Computed values

Compound	System	Method	Remark	Result
amorphous Si3N4 with 4.3 NH2 and 4.3 NH per nm²	reaction C11H19O2* + H2O → Hthd + OH* at a full inhibitor layer of 2,2,6,6-tetramethyl-3,5-heptanedione (enol) (bound by Hthd + NH2* → C11H19O2* + NH3; 1.7 per nm²), 1.16 nm² cell, gas at 10 Pa	transition-state theory on rev-vdW-DF2//r2SCAN+rVV10	r2SCAN+rVV10 missed its lab check on layers' densities and losses; crowded by its periodic images; its edge-sharing tetrahedra may be unusually reactive; one patch of a glass that a learned potential made; the slab has a lower form	Arrhenius activation energy referenced to the adsorbed state at 250 °C 0.70 eV; base-10 logarithm of the unimolecular rate constant from the adsorbed state in s⁻¹ at 250 °C 4.0
bare TiN(100)	(ethylcyclopentadienyl)(pyrrolyl)ruthenium adsorbed on a full inhibitor layer of bis(dimethylamino)dimethylsilane (bound by SiMe2(NMe2)2 → SiC4H12N* + C2H6N*; 1.1 per nm²), less one molecule per cell,, 1.78 nm² cell, gas at 10 Pa	transition-state theory on optB88-vdW//r2SCAN+rVV10	not checked against measurements; with estimated vibrations	base-10 logarithm of the equilibrium fractional coverage of the intact adsorbate at 250 °C, without reactions 0.0
bare Ru(0001)	bis(ethylcyclopentadienyl)ruthenium adsorbed on a full inhibitor layer of (tert-butyl)(dimethylamino)dimethylsilane (bound by SiMe2(tBu)(NMe2) → SiC8H20N* + ½ H2; 1.9 per nm²), less one molecule per cell,, 1.57 nm² cell	rev-vdW-DF2//r2SCAN+rVV10	not checked against measurements; the inhibitors move aside, over an unknown barrier	molecular E_ads, negative for exothermic adsorption -1.40 eV
uncovered cubic TaN(100) in a distorted form	reaction aniline → NHPh* + H* (by N-H scission, on the surface's metal atoms), 1.54 nm² supercell, gas pressure 10 Pa	transition-state theory on rev-vdW-DF2//r2SCAN+rVV10	this method missed its lab check on sticking probabilities; a structure isn't fully relaxed; its electronic state is in doubt; the ideal slab's distortion is peculiar to this cell; with estimated vibrations	base-10 logarithm of the unimolecular rate constant from the adsorbed state in s⁻¹ at 250 °C 1.0
OH-terminated amorphous HfO2 (6.7 OH nm⁻²)	reaction Hf(NMe2)4 → HfC8H24N4(H)* (in which the surface's O-H bond parts, with what it took from the surface in brackets; Hf(NMe2)4 = tetrakis(dimethylamido)hafnium) at a full inhibitor layer of 1,2-ethanedithiol (bound by ethanedithiol + OH* → C2H5S2* + H2O; 3.3 per nm²), less one molecule per cell,, 1.19 nm² periodic slab model	optB88-vdW//r2SCAN+rVV10	not checked against measurements; one patch of a glass that a learned potential made	final-state energy with products adsorbed, relative to reactants at infinite separation -2.03 eV
bare W(110)	WOCl4 adsorbed on a full inhibitor layer of (dimethylamino)trimethylsilane (bound by SiMe3(NMe2) → SiC5H14N* + ½ H2; 2.0 per nm²), 1.48 nm² cell	transition-state theory on r2SCAN+rVV10	not checked against measurements; with estimated vibrations	log10 of the desorption prefactor of the molecularly adsorbed species in s⁻¹ at 400 °C 17.7
bare Rh(111) versus amorphous Si3N4 with 4.3 NH2 and 4.3 NH per nm²	initial uptake of MoF6 with no inhibitor, 10 Pa precursor partial pressure	transition-state theory on r2SCAN+rVV10 (no better than guessing on published processes)	this method missed its lab check on sticking probabilities; first steps on ideal surfaces, not a film's selectivity; one patch of a glass that a learned potential made; the limits are for a further step that takes 1 s or no time; the slab has a lower form; this approach missed its lab check on selectivity	lower bound on the uptake rate on Rh(111) relative to that on Si3N4 at 250 °C, as log10 -2.9; lower bound on the uptake rate on Rh(111) relative to that on Si3N4 at 400 °C, as log10 -5.0; lower bound on the uptake rate on Rh(111) relative to that on Si3N4 at 550 °C, as log10 -6.0; upper limit of log10 of the uptake rate on Rh(111) over that on Si3N4 at 250 °C 0.2; upper limit of log10 of the uptake rate on Rh(111) over that on Si3N4 at 400 °C 1.0; upper limit of log10 of the uptake rate on Rh(111) over that on Si3N4 at 550 °C 1.7
dimerized Si(100)-(2×1) surface saturated with one H atom per dimer atom	reaction Si-H* + SnCl4 → Si-SnCl3* + HCl, 1.18 nm² supercell, gas pressure 10 Pa	transition-state theory on ωB97M-V//r2SCAN+rVV10	r2SCAN+rVV10 missed its lab check on sticking probabilities; an approximate top, which may be no true saddle	base-10 logarithm of the unimolecular rate constant from the adsorbed state in s⁻¹ at 250 °C -0.7
clean Mo(110) surface	reaction MoO2Cl2 → MoOCl2* + O* at a full inhibitor layer of CF3C2H4SH (bound by CF3C2H4SH → C3H4SF3* + ½ H2; 5.9 per nm²), less one molecule per cell,, 1.54 nm² periodic slab model	r2SCAN+rVV10	the inhibitors move aside, over an unknown barrier; the reference layer relaxed to a lower form	transition-state Mo-O distance of the reacting pairs, shorter of the two 2.02 Å; longer reacting Mo-O distance at the transition state 3.46 Å
adsorbate-free (111) surface of CoSi2 whose outermost trilayer is Si-Co-Si	reaction [C4H9S]* + Hf(NMe2)4 → NMe2* + [C4H9S]Hf(NMe2)3 (Hf(NMe2)4 = tetrakis(dimethylamido)hafnium) at a full inhibitor layer of butanethiol (bound by BuSH → C4H9S* + H*; 3.6 per nm²), less one molecule per cell,, 1.10 nm² supercell, gas pressure 10 Pa	transition-state theory on optB88-vdW//r2SCAN+rVV10	not checked against measurements; with estimated vibrations	base-10 logarithm of the unimolecular rate constant from the adsorbed state in s⁻¹ at 250 °C -9.6
OH-terminated amorphous SiO2 (4.1 OH nm⁻²)	SiH2I2 adsorbed on a full inhibitor layer of (dimethylamino)trimethylsilane (bound by SiMe3(NMe2) + H* → SiC3H9* + C2H7N; 2.8 per nm²), less one molecule per cell,, 1.45 nm² supercell, gas pressure 10 Pa	transition-state theory on optB88-vdW//r2SCAN+rVV10	not checked against measurements; one patch of a glass that a learned potential made; the slab has a lower form; with estimated vibrations	base-10 logarithm of the equilibrium fractional coverage of the intact adsorbate at 400 °C, without reactions -8.8
w-CoO(0001) with a bridging OH density of 5.7 × 10¹⁴ cm⁻² (Co native oxide model)	(cyclopentadienyl)tris(dimethylamido)hafnium adsorbed, 1.40 nm² periodic slab model	r2SCAN+rVV10	not checked against measurements; includes a rearrangement of the surface	molecular E_ads, negative for exothermic adsorption -1.89 eV